| Crystal | Symmetry | Case | Theory | Remark | Result |
|---|---|---|---|---|---|
| K3Au5Pb | Imma | r2SCAN structure, axes a < c < b | GGA-PBEsol | - | areal ballistic conductance for transport normal to the (111) plane 0.205 ×10¹⁵ S/m² |
| Au | - | - | RPBE | not checked against measurements | areal ballistic conductance for transport normal to the (001) plane 0.838 ×10¹⁵ S/m²; areal ballistic conductance for transport normal to the (110) plane 0.872 ×10¹⁵ S/m²; areal ballistic conductance for transport normal to the (111) plane 0.817 ×10¹⁵ S/m²; ballistic conductance per area, mean over all planes 0.850 ×10¹⁵ S/m² |
| Zr5CSb3 | P63/mcm | r2SCAN structure | r²SCAN | - | areal ballistic conductance for transport normal to the (0001) plane 0.370 ×10¹⁵ S/m²; areal ballistic conductance for transport normal to the (10-10) plane 0.237 ×10¹⁵ S/m²; areal ballistic conductance for transport normal to the (11-20) plane 0.241 ×10¹⁵ S/m²; areal ballistic conductance for transport normal to the (10-11) plane 0.331 ×10¹⁵ S/m² |
| C15 Al2Ca | Fd-3m | - | TASK | not checked against measurements | areal ballistic conductance for transport normal to the (001) plane 0.623 ×10¹⁵ S/m²; areal ballistic conductance for transport normal to the (110) plane 0.610 ×10¹⁵ S/m²; areal ballistic conductance for transport normal to the (111) plane 0.572 ×10¹⁵ S/m²; ballistic conductance per area, mean over all planes 0.611 ×10¹⁵ S/m² |
| CaZn2 | P63/mmc | r2SCAN structure | HSE | - | areal ballistic conductance for transport normal to the (0001) plane 0.476 ×10¹⁵ S/m²; areal ballistic conductance for transport normal to the (10-10) plane 0.463 ×10¹⁵ S/m²; areal ballistic conductance for transport normal to the (11-20) plane 0.490 ×10¹⁵ S/m²; areal ballistic conductance for transport normal to the (10-11) plane 0.505 ×10¹⁵ S/m² |
| HfGeTe | P4/nmm | r2SCAN structure | HSE | - | areal ballistic conductance for transport normal to the (001) plane 0.0587 ×10¹⁵ S/m²; areal ballistic conductance for transport normal to the (100) plane 0.316 ×10¹⁵ S/m²; areal ballistic conductance for transport normal to the (110) plane 0.292 ×10¹⁵ S/m²; areal ballistic conductance for transport normal to the (101) plane 0.298 ×10¹⁵ S/m²; areal ballistic conductance for transport normal to the (111) plane 0.283 ×10¹⁵ S/m² |
| Na2PdH2 | I4/mmm | r2SCAN structure | r²SCAN | - | areal ballistic conductance for transport normal to the (001) plane 0.0243 ×10¹⁵ S/m²; areal ballistic conductance for transport normal to the (100) plane 0.109 ×10¹⁵ S/m²; areal ballistic conductance for transport normal to the (110) plane 0.114 ×10¹⁵ S/m²; areal ballistic conductance for transport normal to the (101) plane 0.105 ×10¹⁵ S/m²; areal ballistic conductance for transport normal to the (111) plane 0.112 ×10¹⁵ S/m² |
| L21 Pd2HfAl | - | - | GGA-PBEsol | not checked against measurements; the lattice has imaginary phonons at 295 K in one or more functionals | areal ballistic conductance for transport normal to the (001) plane 0.608 ×10¹⁵ S/m²; areal ballistic conductance for transport normal to the (110) plane 0.688 ×10¹⁵ S/m²; areal ballistic conductance for transport normal to the (111) plane 0.742 ×10¹⁵ S/m²; ballistic conductance per area, mean over all planes 0.689 ×10¹⁵ S/m² |